First-principles data

bare Ru(0001), surface Ru atom (bonded to 9 Ru, and to N of the adsorbate; 0.1 Å above the adsorbate-free surface's top heavy atom; one of 4 alike) beside reacted Ta(NMe2)5 (split into C8H24N4Ta (on Ru) and C2H6N (on Ru)), coverage 0.99 per nm²
functional: r²SCAN+rVV10
remark: other products may be lower
smallest bonded Ru–Ru distance: 2.65 angstrom
Ru-Ru bond length (max): 2.77 angstrom
d(Ru–N_ads): 2.25 angstrom